| crystal | symmetry | method | remark | E_form [eV per atom] |
|---|---|---|---|---|
| ordered Pt₃In₀.₅Al₀.₅ | P4/mmm | SCAN | - | -0.65 |
| TiNb3Ga4 | Pmm2 | r²SCAN | - | -0.44 |
| HfPd₆Ge₆ | P6/mmm | PBEsol | - | -0.40 |
| Ti₂TaMoRh₂ | P4mm | RPA@r2SCAN | doubtful: it includes the strain energy of another functional's geometry | -0.34 |